We ran r2SCAN on AgC2SeSO6F6 [P1] (remark: doubtful: it includes the strain energy of another functional's geometry) and found that its formation energy referenced to the P$\bar{1}$ phases of AgC$_2$S$_2$O$_6$F$_6$ and AgC$_2$Se$_2$O$_6$F$_6$ is -0.335 meV atom⁻¹. We ran HSE06 on Cu3Zr2TiN6 [C2/m] and found that its density of states N(E) averaged over approximately E$_F$ ± 0.4 eV is 0.423 states/eV per atom. When trigonal Cu-Pt-Ni compound Cu$_3$PtNi$_2$ [P3m1, trigonal] is calculated with r2SCAN, the softest optical mode frequency at q = 0 (negative if unstable) is 49.22 cm-1. We ran r2SCAN on hexagonal Sc$_2$TiB$_6$ (scandium titanium boride) [P6/mmm, hexagonal] and found that its crystal density is 3.934 g/cc, its average nearest-neighbor distance ⟨d$_{NN}$⟩ is 2.002 Å, its lattice constant a is 5.375 Å, its cell length c is 3.419 Å and its average distance from the Ti site to its 12 nearest neighbors is 2.457 Å. When In2Sc3N5 [R3m] is calculated with r2SCAN (remark: without LO-TO splitting), the maximum zone-center phonon frequency (no LO-TO splitting) is 683 cm-1. We ran PBEsol on rhombohedral KBrF$_2$ [R$\bar{3}$m, rhombohedral] and found that its hole effective mass (harmonic mean over directions) is 2.148 m_e, its C$_{11}$ is 24.10 GPa, its C$_{12}$ is 12.26 GPa, its C$_{13}$ is 15.84 GPa and its C$_{33}$ is 33.31 GPa. When orthorhombic PbTi$_2$SnO$_6$ (lead titanium tin oxide) [Amm2, orthorhombic] is calculated with PBEsol, the bulk elastic modulus is 71 GPa. When LaOsSi3 [I4mm] (-3% biaxial strain in the (001) plane, other dimensions held) is calculated with PET-OMat-S (machine-learned potential), the ΔE vs. the undeformed cell is 28.95 meV atom⁻¹ and the mean in-plane stress (negative in compression) is -9.012 GPa. We ran PET-OMAD-S (machine-learned potential) on monoclinic Ag-In-Sn compound Ag$_{10}$InSn [C2/m, monoclinic] and found that its volume per atom is 17.5 Å³/atom. We ran r2SCAN on orthorhombic HfSn$_2$GeO$_8$ [Cmm2, orthorhombic] (remark: without LO-TO splitting) and found that its maximum zone-center phonon frequency (no LO-TO splitting) is 796 cm-1. We ran SevenNet-l3i5 (machine-learned potential) on InGa2Al [Pmmm] (remark: doubtful: it relaxed to a cell whose proportions differ from the given one's by over 8%; without LO-TO splitting) and found that its maximum zone-center phonon frequency (no LO-TO splitting) is 206 cm-1. When trigonal CdSnF$_6$ (cadmium tin fluoride) [P312, trigonal] is calculated with LDA, the E$_{form}$ is -2.44 eV atom⁻¹. When tetragonal LiZnSbO$_4$ [I$\bar{4}$, tetragonal] is calculated with PBEsol, the theoretical direct band gap is 1.946 eV. When tetragonal Hf$_3$NbC$_4$ (hafnium niobium carbide) [P4/mmm, tetragonal] is calculated with r2SCAN, the e-ph resistivity at 300 K (I ∥ ab) is 23.82 μΩ cm, the phonon-limited resistivity along the c axis at 300 K is 16.78 μΩ cm, the electron-phonon coupling parameter is 0.518 and the electronic mean free path at T = 300 K is 8.282 nm. We ran r2SCAN on La2Pd2O5 [P42/m] (+4.5% shear strain between [001] and [110]) (remark: without LO-TO splitting) and found that its maximum zone-center phonon frequency (no LO-TO splitting) is 565 cm-1. We ran r2SCAN on monoclinic CdHgZn$_2$Se$_4$ (cadmium mercury zinc selenide) [Cm, monoclinic] and found that its electron effective mass m* is 0.08 m_e. We ran SCAN on CrHfAs2 [P-3m1] and found that its density of states N(E) averaged over approximately E$_F$ ± 0.4 eV is 0.409 states/eV per atom and its maximum local spin moment is 3.244 μB. When cubic Ca-Ru-Pd-In compound CaRuPdIn [F$\bar{4}$3m, cubic] is calculated with PBEsol, the bulk elastic modulus is 115 GPa. We ran r2SCAN on cubic Cu$_7$AgP$_4$ (copper silver phosphide) [P$\bar{4}$3m, cubic] and found that its density of states N(E) averaged over approximately E$_F$ ± 0.4 eV is 0.396 states/eV per atom, its highest Γ-point phonon frequency of the simulation cell is 358.9 cm-1 and its formation energy referenced to the Fm$\bar{3}$m phases of Cu$_2$P and Ag$_2$P is 33.47 meV atom⁻¹. When YInN2 [I41/amd] is calculated with PET-OMAD-S (machine-learned potential), the C$_{44}$ is 105.2 GPa, the Voigt-Reuss-Hill Poisson ratio ν$_{VRH}$ is 0.261, the longitudinal wave velocity of the polycrystalline aggregate is 6.380 km/s, the polycrystalline shear wave velocity is 3.629 km/s and the elastic-constant Debye temperature T$_D$ is 504.4 K. When monoclinic ordered Al$_{1.75}$In$_{0.25}$O$_3$ [Pm, monoclinic] is calculated with r2SCAN, the hole effective mass (harmonic mean over directions) is 3.373 m_e. We ran r2SCAN on orthorhombic Ag$_2$CdGeS$_2$Se$_2$ [Fmm2, orthorhombic] and found that its crystal density is 5.242 g/cc, its average nearest-neighbor distance ⟨d$_{NN}$⟩ is 2.392 Å, its lattice constant a is 8.023 Å, its lattice parameter b is 8.248 Å, its cell length c is 11.93 Å and its average distance from the Ge site to its 4 nearest neighbors is 2.311 Å. We ran MACE-MPA-0 (machine-learned potential) on Be4Se3S [Amm2] and found that its volume per atom is 17.8 Å³/atom. When monoclinic Ba$_3$SrPb$_2$S$_8$ (barium strontium lead sulfide) [C2, monoclinic] is calculated with PBEsol, the hole effective mass (harmonic mean over directions) is 0.656 m_e, the isotropic shear modulus μ (Hill approximation) is 15.28 GPa, the VRH-averaged elastic modulus E is 39.48 GPa, the Voigt-Reuss-Hill Poisson ratio ν$_{VRH}$ is 0.292 and the longitudinal wave velocity of the polycrystalline aggregate is 3.288 km/s. When tetragonal GaAlPSb [P$\bar{4}$m2, tetragonal] is calculated with PBEsol, the electron effective mass m* is 0.09 m_e. When monoclinic Cd$_3$In$_2$GaP$_3$Se$_3$ [Cm, monoclinic] (at a pressure of 1 GPa) is calculated with r2SCAN, the theoretical direct band gap is 1.081 eV. We ran r2SCAN on TiMnRhGe [F-43m] (remark: without LO-TO splitting) and found that its maximum zone-center phonon frequency (no LO-TO splitting) is 266 cm-1. When tetragonal CaAg$_2$SiS$_4$ [I$\bar{4}$2m, tetragonal] is calculated with PBEsol, the hole effective mass (harmonic mean over directions) is 0.613 m_e, the isotropic shear modulus μ (Hill approximation) is 10.34 GPa, the VRH-averaged elastic modulus E is 29.26 GPa, the C$_{11}$ is 85.04 GPa and the C$_{12}$ is 71.65 GPa. When hexagonal BeZn$_2$STe$_2$ [P6$_3$mc, hexagonal] (-3% biaxial strain parallel to (11$\bar{2}$0)) is calculated with r2SCAN, the volume per atom is 22.7 Å³/atom. When KTlTeSe4 [Cm] is calculated with r2SCAN+SOC (remark: doubtful: it includes the strain energy of another functional's geometry), the E$_{form}$ is -0.46 eV atom⁻¹. When Ta2Rh2In [I4/mmm] is calculated with r2SCAN, the lattice constant a is 3.134 Å, the cell length c is 17.19 Å, the crystal density is 13.43 g/cc, the average nearest-neighbor distance ⟨d$_{NN}$⟩ is 2.717 Å and the average distance from Ta to its 14 nearest neighbors is 2.960 Å. When orthorhombic Sr$_2$Bi$_2$O$_7$ (strontium bismuth oxide) [Imma, orthorhombic] (-2.4% strain along [001], no Poisson relaxation) is calculated with MS1, the theoretical band gap is 0.93 eV.